Calculated properties

At the r²SCAN level, YMg2ZrAu4 [P4/mmm, no. 123] shows a plasma frequency of 5.6 eV, an RMS Fermi speed of 0.67 ×10⁶ m/s, a N_↑(EF) + N_↓(EF) of 0.52 per eV per atom, a dimensionless electron–phonon coupling (EPC) strength λ of 0.69, a transport e-ph coupling strength (λtr) of 0.69 and a phonon energy at 50% of the integrated transport EPC strength λtr of 5.8 meV.
According to r²SCAN, Ca7NbSi2N9 [P2_1/m, no. 11] has an electron Fröhlich coupling constant of 2.12, an electron polaron binding energy of 120 meV, an e⁻ polaron eff. mass of 1.2 m₀, a Fröhlich α (holes) of 2.84, a stabilisation energy of the hole polaron of 164 meV and a mean longitudinal optical phonon energy of 54 meV.
At the r²SCAN level, BeAlSiO4(OH) [P21/c] (at 300 K) shows a heat-carrier mean free path (median) of 110 nm, a median speed of heat-carrying phonons of 5.5 km/s and a median heat-carrier lifetime of 18 ps.
According to r2SCAN+U, Sc3MoO6 [R-3] (at 600 K) has a heat-carrier mean free path (median) of 26 nm, a median speed of heat-carrying phonons of 3.8 km/s and a median heat-carrier lifetime of 6.1 ps.
According to r2SCAN+rVV10 and r2SCAN, Sb2TeS2 [C2/m, no. 12] has a frequency of the strongest IR mode of 156 cm⁻¹, an integrated molar absorption coefficient of the strongest IR band of 822 km/mol, a sum of IR intensities of 3181 km/mol and a maximum polar-mode LO frequency ωLO of 321 cm⁻¹.
According to r2SCAN and HSE06, La3MnAlS7 [P6_3, no. 173] has a maximum polar-mode LO frequency ωLO of 495 cm⁻¹.
At the r²SCAN level, Zr3Pd4Sb4 [I-42m, no. 121] (remark: signs depend on the cell's orientation) shows a Pockels tensor component r41 of 1.00 pm/V and a Pockels tensor component r63 of 0.98 pm/V.
At the r²SCAN level, Hf3O3N2 [Cm, no. 8] shows a frequency of the strongest IR mode of 452 cm⁻¹, an integrated molar absorption coefficient of the strongest IR band of 3200 km/mol, a sum of IR intensities of 11235 km/mol and a maximum polar-mode LO frequency ωLO of 865 cm⁻¹.
At the r2SCAN+rVV10 level, PbTiO3 [R-3] (at 300 K) shows a heat-carrier mean free path (median) of 32 nm, a median speed of heat-carrying phonons of 2.2 km/s and a median heat-carrier lifetime of 15 ps.
According to HSE06, AgAlSnTe4 [I-4, no. 82] has an electronic part of the relative permittivity (εel) of 8.75, a refractive index n of 2.96, an optical birefringence of 0.046, a sub-gap reflectivity R of 0.245 and an electronic polarizability of 39.7 Å³ per formula unit.
At the r²SCAN level, Er2(SeO3)3 [P-1, no. 2] (300 K) shows a heat-carrier mean free path (median) of 28 nm, a median speed of heat-carrying phonons of 2.3 km/s and a median heat-carrier lifetime of 9.0 ps.
At the r2SCAN with spin–orbit coupling level, ZrAl8C7 [R-3m] (remark: The undoped crystal's own electrons and holes change the coefficient by 10 μV/K or more up to 10²⁰ per cm³ at 300 K, up to 10²¹ at 600 K and up to 10²¹ at 900 K, and the second set's often at heavier doping and lower temperature too. Those values, of which some even have their sign reversed, hang on the overlap, and on giving electrons and holes the same relaxation time. r2SCAN can close a real gap. HSE06 gives these bands a gap of 0.30 eV) shows an intrinsic conductivity normalised by the relaxation time τ at 300 K of 7.1 ×10¹⁸ per Ω m s, an intrinsic conductivity normalised by the relaxation time τ at 600 K of 14 ×10¹⁸ per Ω m s and an intrinsic conductivity normalised by the relaxation time τ at 900 K of 20 ×10¹⁸ per Ω m s.
At the r2SCAN+rVV10 level, CaAl4Te7 [Pmn2_1, no. 31] (remark: without LO-TO splitting) shows a highest-frequency Γ mode without LO–TO splitting of 364 cm⁻¹.
According to r²SCAN, Mg2Ge2As3P [C2, no. 5] (600 K) has a lattice thermal conductivity κL in the a direction of 6.9 W/(m K), a κL,b of 6.3 W/(m K) and a κ_lat (c axis) of 6.2 W/(m K).
According to r²SCAN, K2Al2Sb2O7 [P-3m1, no. 164] has a mean K on-site force constant of 34 N/m, a mean Al on-site force constant of 461 N/m, a mean Sb on-site force constant of 398 N/m and a mean O on-site force constant of 254 N/m.
According to r²SCAN, Mg3HgS4 [Pmn21] (at 300 K) has a cutoff frequency for 50% of the phonon heat transport in 100 nm grains of 106 cm⁻¹ and a cutoff frequency for 90% of the phonon heat transport in 100 nm grains of 194 cm⁻¹.